* Li3Tl3HgBr8 (space group R-3m): r2SCAN+rVV10 shifted to the HSE06 gap calculated onset above band gap 0.89 eV, onset of direct absorption at 10 per μm 4.28 eV, direct absorption at 589 nm 0.00 per μm, efficiency of an ideal solar cell 0.5 μm thick by direct absorption 2.3 %
* Hg₂MnTe₃ (space group No. 156): r2SCAN+rVV10 volume 33.4 Å³ per atom